First-principles data

monoclinic PbN3Cl [P21/m], +2.4% axial strain in the [001] direction by DFT-PBEsol => elastic strain energy 0.958 meV per atom, tension-positive uniaxial stress 0.728 GPa
rhombohedral KNbO3 [R3m], +0.75% uniaxial strain along [1-100] by DFT-PBEsol (remark: doubtful: the cells may differ in a second way, such as a distortion that only some of them made, so their differences needn't come from the stated change) => wavenumber of the lowest-lying optical phonon at the Brillouin zone centre (negative if imaginary) 176.3 cm⁻¹, mean electronic dielectric constant ε∞ 5.506 [experimental value: unstrained KNbO3 (Amm2): electronic permittivity = 4.69]
Sr2SI2 [P-3m1] by DFT (LDA) (remark: without LO-TO splitting) => highest optical phonon frequency at Γ 222 cm⁻¹
AuNiAgIn [F222] by SevenNet-0 (machine-learned potential) => atomic volume 17.0 Å³ per atom